Computed values

When VTa3S10 [Pm] is calculated with LAK, the hole conductivity effective mass (directional harmonic mean) is 1.558 m₀.

We ran DFT (PBEsol) on ordered Ge0.5Si0.5O2 [F-43m] (remark: doubtful) and found that its hole conductivity effective mass (directional harmonic mean) is 1.701 m₀.

When NaGe3P3 [Pmc21] is calculated with DFT-LDA, the hole conductivity effective mass (directional harmonic mean) is 0.547 m₀.

We ran DFT (PBE) on Zr2ScKO6 [Amm2] and found that its hole conductivity effective mass (directional harmonic mean) is 1.865 m₀.

We ran PBEsol+D3 on BiOBr [Pnma] and found that its hole conductivity effective mass (directional harmonic mean) is 1.047 m₀.

When ZnSnCdO3 [Pmm2] is calculated with revTPSS, the hole conductivity effective mass (directional harmonic mean) is 0.933 m₀.

When Ge2Sc2Te5 [Cm] is calculated with optB88-vdW, the hole conductivity effective mass (directional harmonic mean) is 0.243 m₀.

When Hg6CdCaS8 [P-42m] (at 2 GPa) is calculated with DFT (PBE) (remark: doubtful: the gap is so narrow that the bands may be inverted), the hole conductivity effective mass (directional harmonic mean) is 0.151 m₀.

When Zn5MgO6 [P31m] ((0001) plane strained biaxially by -2.25%) is calculated with optB88-vdW, the hole conductivity effective mass (directional harmonic mean) is 0.584 m₀.

When LiLa2TaO6 [P21/c] (+2% biaxial strain in the (001) plane) is calculated with DFT (PBEsol) (remark: doubtful), the hole conductivity effective mass (directional harmonic mean) is 1.998 m₀.

We ran DFT (PBE) on Zn4Cd2S3Te3 [Cm] ((001)-plane biaxial strain: +3%, cell clamped out of plane) (remark: doubtful) and found that its hole conductivity effective mass (directional harmonic mean) is 0.178 m₀.

When Ti2GaTlS6 [Pmm2] is calculated with RPBE (remark: doubtful: the gap is so narrow that the bands may be inverted), the hole conductivity effective mass (directional harmonic mean) is 0.693 m₀.